- Cl₆Hg₃S₂Zr [P2₁/c]: r2SCAN+rVV10 average second-order on-site IFC of Hg atoms 119 N/m, average second-order on-site IFC of Zr atoms 218 N/m, average second-order on-site IFC of S atoms 164 N/m, average second-order on-site IFC of Cl atoms 67 N/m
- Al₄Ba [I4/mmm]: r2SCAN meta-GGA average second-order on-site IFC of Ba atoms 75 N/m, average second-order on-site IFC of Al atoms 87 N/m